According to MACE-MPA-0 (machine-learned potential), a Si-on-Ge substitution (site 3 of 3) in zirconium cobalt germanide ZrCo₆Ge₆ (#71) (1 out of 12) has a substitution energy of -0.56 eV.
At the r2SCAN+D3(BJ) level, Bi substituting for S (site 2 of 3) in TiS3 (P21/m) (1 in 24) shows a substitution energy of 1.80 eV.
At the rVV10 level, a Ru-on-Ga substitution (site 2 of 2) in gamma-GaSe (#160) (1 out of 14) shows a substitution energy of 2.72 eV.
According to PET-MAD-S 1.6 (machine-learned potential), a Sn-on-In substitution (site 1 of 5) in AlAs₂In₅N₄ (#156) (1 out of 15) has a substitution energy of 0.50 eV.